Computed values

optB88-vdW//rev-vdW-DF2 run on Al(Me-amd)(C2H5)2 adsorbed on Al/Cu-terminated η2-CuAl(001) (axes b < c < a), Me-amd: N,N'-dimethylacetamidinate (remark: the same calculation in rev-vdW-DF2 missed its lab check) finished: adsorption energy ΔE_ads (exothermic negative) = -2.11 eV, E_f (vs. Al(s), CH4(g), NH3(g), H2(g)) = 3.70 eV
rev-vdW-DF2 run on clean Ru(0001), band of the twist of CH2 bonded to O and Ru (mixed with the rock of CH2 bonded to O and Ru; one mode per cell) at the reacting site after the step OMe* → H2C=O* + H* (earlier: OMe is adsorbed alone), supercell cross-section 1.0 nm² (remark: such values missed their lab check in r2SCAN+rVV10; the product may have lower forms) finished: vibrational frequency in the harmonic approximation = 1132 cm^-1
hybrid DFT (HSE06) run on baddeleyite (zirconium(IV) oxide), Os replacing Zr, charge 0, spin 1, about C1 symmetry, nucleus: Zr with 7 O at 2.06 to 2.33 Å, 3.36 Å from the atom with the most spin (remark: hardly checked against measurements for such a metal; the isotropic part is numerically unsure by about 3 MHz; the isotropic part lacks core polarization) finished: ⁹¹Zr hyperfine interaction tensor eigenvalue closest to zero = -7.64 MHz, ⁹¹Zr principal hyperfine coupling constant of intermediate magnitude = -8.08 MHz, A(⁹¹Zr) principal value (largest in magnitude) = -9.99 MHz
r2SCAN on HSE06 geometries run on wurtzite gallium mononitride (P6_3mc, No. 186), Ir replacing Ga, charge +1, spin 1/2, about Cs symmetry, nucleus: Ga with 4 N at 1.93 to 1.99 Å, 3.13 Å from the atom with the most spin, mean of 2 alike finished: nuclear quadrupole coupling constant (NQCC) of gallium-69 = 14.4 MHz, local spin population from Voronoi analysis = 0.000 electrons
DFT-PBEsol run on ferroelectric orthorhombic ZrO2 (space group Pca21) with 6.25% of the anion sites occupied by Se, zero stress, Zr32O60Se4 supercell, homogeneous polarization switching via the tetragonal phase (remark: not checked against measurements; the tetragonal structure is no minimum here, so the path may pass by others) finished: ferroelectric switching energy barrier = 188.5 meV per formula unit, energy of the polarization-reversed state with respect to the starting state, for a fixed dopant arrangement = -0.1 meV per formula unit, spontaneous polarisation along c, taken as half the switched charge = 61.5 μC cm⁻²
hybrid DFT (HSE06) run on V_O defect in the interface region of a-La2O3 on a-HfO2, at a depth of 3.2 Å in amorphous HfO2 from interface 1, 4-fold coordinated by Hf (remark: one site in one model; this method missed its lab check) finished: one third of the trace of the 177Hf hyperfine tensor A, atom with the most spin, charge state +1 = 135.8 MHz
finite-field PBEsol run on hydroxylated α-cristobalite SiO2(101) (single silanols, 4.9 OH/nm²), those unreacted O-H bonds that were held in place (5 per cell) around the step O-H* + Hf(MeCp)2Me(OMe) → O-Hf(MeCp)2Me* + MeOH, supercell cross-section 1.6 nm² (remark: not checked against measurements; each bond is taken as a local mode) finished: total integrated IR intensity of their stretching bands before the step (out-of-plane polarization) = 35 km/mol
hybrid DFT (HSE06) run on alpha-aluminium trifluoride, Sr replacing Al (remark: this charge state isn't settled) finished: nearest-neighbor Sr-F distance (charge state +2) = 2.16 Å, distance of the Sr atom from the lattice site, charge +2 = 0.94 Å, nearest-neighbor Sr-F distance (charge state +1) = 2.24 Å, distance of the Sr atom from the lattice site, charge +1 = 0.86 Å, nearest-neighbor Sr-F distance (charge state 0) = 2.22 Å, distance of the Sr atom from the lattice site, charge 0 = 0.22 Å
LAK on r2SCAN geometries run on amorphous In-Ga oxide (In:Ga = 2:1), O atom (bonded to 3 In and 1 Ga at 1.90 to 2.36 Å), defect-free, quenched sample 3 (remark: such values missed their lab check; a learned potential made the glass) finished: C_Q (e²qQ/h) of ¹⁷O = -1.46 MHz
TASK on r2SCAN geometries run on CdTe (F-43m) with Sb on 6.25% of the Te sites (9.0×10²⁰ cm⁻³), periodic array of neutral dopants, at the undoped r2SCAN+rVV10 lattice, no spin-orbit coupling (remark: the same calculation in HSE06 missed its lab check) finished: Burstein–Moss shift ΔEBM (undoped host, rigid bands, same hole concentration) = 0.362 eV, m_opt (pristine host, rigid-band model, equal hole density) = 0.640 mₑ, ħω_p (unscreened, undoped host in the RBA, equal hole density) = 1.39 eV
ωB97M-V/SMD//B3LYP-D4 run on the second transition state in the aqueous cleavage of the Hf-O bond of Hf(OH)F2-OHf(OH)3 (a cluster model of HfO2) by H2O2 (keeping its O-O bond), 3 further explicit waters, etchant at 1 mol/L, a path on which the metal first binds the new group; at this point: H transfer finished: WBI(Hf–O_leaving) = 0.43, charge of the central Hf in Knizia's intrinsic atomic orbital scheme = 1.81 e, IAO charge on the leaving O = -0.79 e
binary-encounter-Bethe (BEB) theory on G0W0 levels//ωB97X-D3(BJ) run on gaseous SiH2=NH, name: silanimine (remark: not checked against measurements) finished: ionization rate constant Kiz for Maxwellian electrons at Te = 2 eV = 2.1e-16 m³/s, ionization rate constant Kiz for Maxwellian electrons at Te = 3 eV = 1.7e-15 m³/s, ionization rate constant Kiz for Maxwellian electrons at Te = 5 eV = 1e-14 m³/s, ionization rate constant Kiz for Maxwellian electrons at Te = 10 eV = 5.1e-14 m³/s
transition-state theory on RPBE//r2SCAN+rVV10 run on 4H-SiC(0001) with a single hydrogen atom chemisorbed on each first-layer Si atom, etch step (*C)3Si• + CH3Cl(g) → (*C)3SiCl + CH3(g) (the dangling bond taking Cl from CH3Cl), supercell cross-section 0.98 nm² (remark: r2SCAN+rVV10 missed its lab check on barriers; on the hexagonally stacked one of this polytype's two terraces; semilocal DFT tends to lower or remove radicals' barriers) finished: log base 10 of the number of barrier crossings per second per open site from the gas at 25 °C and 1 Torr = -2.4, log base 10 of the number of barrier crossings per second per open site from the gas at 250 °C and 1 Torr = 0.1, log base 10 of the number of barrier crossings per second per open site from the gas at 600 °C and 1 Torr = 1.6
PBEsol (partly with r2SCAN force constants) + T-matrix and Boltzmann transport run on zinc-blende ZnSe (F-43m, No. 216), H at an interstitial site, +1 charge state, 1 × 10²⁰ defects per cm³, excluding phonon scattering by free carriers (remark: the same calculation in r2SCAN missed its lab check on dopants that give free carriers; the defect's scattering is probably a little low; rough, as an atom is too loosely held to be harmonic) finished: κ_lat(200 K) = 13.5 W/m·K, κ_lat(400 K) = 7.70 W/m·K, κ_lat(600 K) = 5.31 W/m·K
HSE06 ΔSCF on r2SCAN geometries run on amorphous indium gallium zinc oxide with an atomic ratio of In:Ga:Zn = 3:2:1, Zn atom (with a share of the trapped electrons; neighbours O at 2.01, 2.09 and 2.11 Å; nearest metal Ga at 2.65 Å; 1.59 Å from the defect) at an O vacancy (charge 0; the missing O was bonded to 1 In, 1 Ga and 1 Zn; nearest metals Zn at 1.6 Å, Ga at 1.6 Å, In at 2.2 Å, Ga at 3.2 Å and Ga at 3.7 Å) (remark: not checked against measurements; a learned potential made the glass) finished: Zn 2p core-level binding energy shift relative to the Zn average in the defect-free film = 0.08 eV
rev-vdW-DF2 run on Ru(acac)2(CO)2 adsorbed on Al-terminated RuAl(100), acac: acetylacetonate (remark: this method missed its lab check on binding energies) finished: harmonic Gibbs free energy of adsorption at 10 Pa and 200 °C = -2.93 eV, harmonic Gibbs free energy of adsorption at 10 Pa and 300 °C = -2.59 eV, harmonic Gibbs free energy of adsorption at 10 Pa and 400 °C = -2.25 eV
DFT (r2SCAN) run on cubic molybdenum (Im-3m, No. 229), unsupported Ø 0.42 nm nanowire with [110] axial orientation, made, 4 atoms per unit cell (remark: not checked against measurements) finished: energy ΔE above the bulk crystalline phase (T = 0 K) = 2.836 eV atom⁻¹, energy relative to bulk, normalised to the nominal surface area (T = 0 K) = 3.06 J/m²
LAK ΔSCF on r2SCAN geometries run on amorphous gallium-zinc oxide (1:2 Ga:Zn), O atom (of a hydroxyl; neighbours Zn at 1.91 Å (which has 4 O), Zn at 1.96 Å (4 O); H at 0.984 Å; 0.98 Å from the defect) at interstitial H (charge +1; as a hydroxyl; nearest metals Zn at 2.3 Å, Zn at 2.4 Å, Ga at 2.5 Å, Zn at 2.8 Å and Zn at 3.0 Å) (remark: a learned potential made the glass; without the cell's charged background, about 0.2 eV higher per unit of positive charge) finished: O 1s core-level binding energy shift relative to the O average in the defect-free film = 0.71 eV
DFT (r2SCAN) run on tetragonal copper dialuminide (I4/mcm, No. 140), self-supporting film (orientation (110), thickness 0.57 nm), 5 atomic planes, both surfaces truncated at the Al plane 1.35 Å above the next Al plane, current in the [001] direction at 300 K (remark: not checked against measurements) finished: conductivity ratio σ/σ_bulk assuming equal, constant relaxation times = 0.425
r2SCAN+rVV10 run on chlorine-passivated Si(100)-2×1 surface with one chlorine atom on each dimer atom, etch step (*Si)2(*SiCl)Si• + Cl2(g) → (*Si)2(*SiCl)SiCl + Cl(g) (the dangling bond taking Cl from Cl2), supercell cross-section 1.18 nm² (remark: its k-points omit Γ, so the gap may be too wide) finished: highest occupied orbital energy of the initial slab on the absolute vacuum scale = -6.07 eV, E_LUMO − E_vac of the slab before reaction = -4.94 eV, vacuum-aligned highest occupied level of the product slab, free of gaseous products = -6.21 eV
PBEsol on HSE06 geometries run on rock-salt magnesium monoxide, Pd replacing Mg, charge +1, spin 1/2, about D4h symmetry, nucleus: Mg with 6 O at 2.07 to 2.20 Å, 4.24 Å from the atom with the most spin, mean of 4 alike finished: CQ(²⁵Mg) = 4.41 MHz, local spin population from Voronoi analysis = 0.002 electrons
binary-encounter-Bethe (BEB) theory on G0W0 levels//ωB97X-D3(BJ) run on gaseous GaF2, name: gallium difluoride (remark: not checked against measurements) finished: total electron-impact ionization cross section at 12 eV = 0.0763 Å², total electron-impact ionization cross section at 15 eV = 0.257 Å², total electron-impact ionization cross section at 20 eV = 1.21 Å², total electron-impact ionization cross section at 30 eV = 2.73 Å², total electron-impact ionization cross section at 50 eV = 4.41 Å², total electron-impact ionization cross section at 70 eV = 5.11 Å²
r2SCAN+rVV10 on rev-vdW-DF2 geometries run on unmodified AlN (10-10) surface, ordered monolayer of the carboxylic acid C12H24O3 (R-COOH → RCOO* + H*, R = 11-hydroxyundecyl, H* on a surface anion), coverage 4.32 molecules nm⁻², 2 per surface cell (remark: this kind of calculation missed its lab check; such changes were mostly too negative) finished: WF shift vs. uncoated substrate (flat-band vacuum-level step) = -0.46 eV
r2SCAN+rVV10 run on Pca2_1 ZrO2 (100) slab in vacuum (6 cation layers), polar axis along c, 1×2 supercell, clean surfaces, 2 Ga substituting for Zr in the outermost cation layer, 1 O vacancy, both per 51 Å² supercell (remark: this method missed its lab check; the doped film is only metastable; the doped film is only metastable with the dopants in the middle) finished: ΔE_seg(Ga) relative to the middle of the film, < 0 if favorable = -1.139 eV per Ga
HISS run on B_Si point defect near the HfO2/Si(001) interface, located 0.0 Å into the amorphous HfO2 film from interface 1, the upper (001) silicon surface (remark: one site in one model; shallow levels aren't counted; includes a wider rearrangement of the stack) finished: stable charge state at the Si VBM = 1 e, stable defect charge at the n-type limit of the Si gap (EF = E_CBM) = -1 e
hybrid DFT (HSE06) run on corundum (aluminum(III) oxide), Ag replacing Al, charge -1, spin 1/2, about C1 symmetry, nucleus: O with 3 Al at 1.81 to 1.95 Å and 1 Ag at 2.02 Å, 2.02 Å from the atom with the most spin finished: smallest-magnitude principal value of the ¹⁷O hyperfine tensor = -29.0 MHz, ¹⁷O A-tensor eigenvalue of intermediate magnitude = -29.1 MHz, principal component of A(¹⁷O) with the largest absolute value = -108 MHz, core-polarization contribution to the ¹⁷O isotropic hyperfine coupling constant = 21.4 MHz
HSE06 on r2SCAN geometries run on Sn_Mg-doped MgZnO2 (Pmc21) at 6.25% site fraction, 1.3×10²¹ Sn/cm³, ordered-alloy model without spin-orbit coupling, periodic arrangement of neutral dopant atoms, undoped bulk r2SCAN cell dimensions (remark: not checked against measurements) finished: computed energy gap of the pure host crystal = 3.844 eV, computed minimum filled-to-empty band gap E_gap of the doped material across the Brillouin-zone sampling points = 2.364 eV
r2SCAN+rVV10 run on In/Y co-substituted AlN in the layered hexagonal phase, kept flat, with cation-site fractions of 8.33% and 8.33%, respectively, σ = 0, single SQS configuration, Al40In4Y4N48 finished: CN_eff(N) = 4.2, mean bond distance of N to its bonded neighbours = 1.978 Å
r2SCAN with a full core hole run on amorphous In-Ga-Zn oxide (In:Ga:Zn = 1:1:2), O atom (of a hydroxyl; neighbours Ga at 1.87 Å (which has 4 O), In at 2.16 Å (5 O); H at 1.006 Å; 1.01 Å from the defect) at interstitial H (charge +1; as a hydroxyl; nearest metals Ga at 2.5 Å, Zn at 2.6 Å, Ga at 2.7 Å, In at 2.7 Å and In at 2.8 Å), 1 eV broadening, energy scale calibrated to ZnO's measured peak (remark: such values missed their lab check; a learned potential made the glass; includes a lasting rearrangement of the glass) finished: oxygen K-edge XAS onset (0.25 Mb cross-section threshold) = 533.24 eV, spectral centroid Ec of the oxygen K-edge absorption in the range 528 to 548 eV = 539.84 eV, O K-edge XANES peak energy (peak 1 of 2) = 536.7 eV, E_peak (O K-edge XAS, 2nd of 2 peaks) = 540.1 eV
DD-PBE0 + transition-state theory with r2SCAN prefactors run on interstitial hydrogen in amorphous indium hafnium zinc oxide (In:Hf:Zn = 3:1:2), averaged across sites (remark: a learned potential made the glass; not checked against measurements) finished: lg(k/s⁻¹) of the lowest-barrier H⁺ hop to a different O at 100 °C, charge state +1 = 5.2, lg(k/s⁻¹) of the lowest-barrier H⁺ hop to a different O at 250 °C, charge state +1 = 7.4
r2SCAN+rVV10 run on adsorbed Fe cluster of size n = 5 on Ag(111), most stable isomer lying flat on the surface finished: shortest Fe-Fe bond length in the cluster = 2.32 Å, nearest-neighbor distance to a surface Ag atom = 2.59 Å, net Bader charge of the cluster = 0.95 e, sum of the Hirshfeld spin moments of the cluster atoms = 16.2 Bohr magnetons, E_adh (vs. isolated cluster at its as-adsorbed geometry, positive if bound) = 7.20 eV
rev-vdW-DF2 run on hydroxylated (-111) surface of monoclinic HfO2 with 2.3 terminal OH/nm² and 2.3 bridging OH/nm², band of the O-H stretch of OH bonded to Hf (one mode per cell) at the reacting site before the step O-H* + MoF6 → O-MoF5* + HF, supercell cross-section 1.3 nm² (remark: not checked against measurements; other bonds also changed, which the equation doesn't show) finished: IR intensity per cell from the dynamic dipole normal to the surface = 12 km/mol